Simulation summary

the reaction Rh(hfac)(CO)2(g) + Zn(C2H5)2(g) → Rh(s) + Zn(C2H5)(hfac)(g) + 1/2 C2H4(g) + 1/2 C2H6(g) + 2 CO(g) (hfac: hexafluoroacetylacetonate) was studied in optB88-vdW//rev-vdW-DF2 (remark: this method missed its lab check, putting depositions too far uphill), where its reaction energy (electronic) equals 0.44 eV, its ΔG_rxn (200 °C, each gas at 1 bar) equals -1.04 eV, its ΔG_rxn (300 °C, each gas at 1 bar) equals -1.32 eV and its ΔG_rxn (400 °C, each gas at 1 bar) equals -1.60 eV.
an adlayer of SiF on Mo(111) (1.2 nm² cell) was studied in rev-vdW-DF2 (remark: a forced packing, past saturation), where its work function at a coverage of 13.3 per nm² equals 6.20 eV and its Bader net charge per adsorbed species (mean) at 13.3/nm² equals -0.15 e.
Within r2SCAN + T-matrix and Boltzmann transport, a Cd_Si center in 4H-silicon carbide (4H structure, h site of the Si sublattice, defect charge -2, scattering by free carriers omitted, mean over directions) (remark: this method missed its lab check on dopants that give free carriers; the defect's scattering is probably a little low) is found to have a threshold defect concentration (10% decrease in lattice thermal conductivity κ_lat, 300 K) of 1.2e+18 cm^-3 and a threshold defect concentration (50% decrease in lattice thermal conductivity κ_lat, 300 K) of 4.6e+19 cm^-3.
Within r2SCAN+rVV10, t-phase HfO2 (P42/nmc) with 12.5 cation % Al filled layer by layer into adjacent cation planes stacked along [010] of the polar phase and compensating vacancies at 3.12% of the O positions (Hf28Al4O62 periodic cell, no epitaxial constraint, relaxed lattice) (remark: this method missed its lab check; the tetragonal cell is distorted, and is tetragonal only on average) is found to have an εr^S (static, mean) of 33.0, a lowest principal static dielectric constant at constant strain of 22.9, a middle principal static relative permittivity at fixed strain of 34.3 and a largest eigenvalue of the static dielectric tensor at fixed strain of 41.7.